First-principles data

Q: What does HSE06 give for Se substituting for Te in Sc4CuTe (P21/m) (1 in 4)?
A: The substitution energy is -0.50 eV.

Task: estimate the PBEsol result for a substitutional hafnium impurity at the aluminum site (Hf_{Al}) (site 2 of 2) in calcium monoaluminate (P21/m) (sublattice concentration 1/8).
Answer: substitution energy 2.79 eV

Q: What does MACE-MPA-0 (machine-learned potential) give for Zn substituting for Al (next to 3 As and 1 P) in Al2BPAs2 (P3m1) (1 in 8)?
A: The substitution energy is 0.74 eV.

Q: What does rVV10 give for a substitutional iodine impurity at the selenium site (I_{Se}) (3-fold site) in rhombohedral bismuth triselenide (sublattice concentration 1/21) (remark: doubtful)?
A: The substitution energy is -0.17 eV.

Q: What does LDA give for a substitutional phosphorus impurity at the nitrogen site (P_{N}) (next to 2 Si and 2 Sn) in Sn3GeSi2N8 (R3m) (sublattice concentration 1/16) (remark: doubtful: it includes the strain energy of another functional's geometry)?
A: The substitution energy is 3.08 eV.

Task: estimate the PBEsol result for C substituting for N (site 4 of 8) in Y3Sc5N8 (Cm) (1 in 16).
Answer: substitution energy 4.10 eV

Q: What does r²SCAN+SOC give for Cu substituting for Ag in SrAu2Ag2 (I4/mmm) (1 in 10)?
A: The substitution energy is 0.32 eV.

Q: What does rSCAN give for a substitutional sodium impurity at the cadmium site (Na_{Cd}) in cadmium diarsenide (I4122) (sublattice concentration 1/8) (remark: doubtful: it includes the strain energy of another functional's geometry)?
A: The substitution energy is 0.10 eV.

Task: estimate the SevenNet-l3i5 (machine-learned potential) result for Cd substituting for Ag (4-fold site) in Ba2PdAg3Sb4 (P-4m2) (1 in 12).
Answer: substitution energy -0.09 eV

Q: What does LDA give for P substituting for N in Ca2N (R-3m) (1 in 16)?
A: The substitution energy is 1.09 eV.

Q: What does BLYP give for a substitutional bromine impurity at the iodine site (Br_{I}) in Rb3OI (Pm-3m) (sublattice concentration 1/7)?
A: The substitution energy is -0.36 eV.

Task: estimate the LDA result for a substitutional zirconium impurity at the thorium site (Zr_{Th}) in ThSnI6 (P-31c) (sublattice concentration 1/4) (remark: doubtful: it includes the strain energy of another functional's geometry).
Answer: substitution energy 1.37 eV

Q: What does r²SCAN+rVV10 give for Mo substituting for Cr (site 1 of 2) in HfNb2Cr2N5 (R3m) (1 in 8) (remark: doubtful: it includes the strain energy of another functional's geometry)?
A: The substitution energy is 0.23 eV.

Q: What does PBEsol give for a substitutional indium impurity at the nickel site (In_{Ni}) in A15 V3Ni (sublattice concentration 1/8)?
A: The substitution energy is 1.71 eV.

Task: estimate the PET-OMat-S (machine-learned potential) result for Al substituting for Ga in Sr2Au3Ga (Pmm2) (1 in 4).
Answer: substitution energy 0.12 eV

Q: What does PET-OMat-S (machine-learned potential) give for a substitutional silicon impurity at the platinum site (Si_{Pt}) in L12-ordered Fe3Pt (sublattice concentration 1/8)?
A: The substitution energy is -0.38 eV.